According to r2SCAN, monoclinic NaCa₂Nb₃N₆ in C2/m has a mean atomic volume of 12.0 A^3/atom.
According to r2SCAN+rVV10, PbLuMn2Te8 in P3m1 has a mean atomic volume of 30.7 A^3/atom.
According to r2SCAN, hexagonal TaO₂Br in P6/mmm has a mean atomic volume of 27.5 A^3/atom.
According to r2SCAN, monoclinic ordered Mg₀.₅Hg₀.₂₅Zn₀.₂₅Sb in Pc has a mean atomic volume of 27.7 A^3/atom.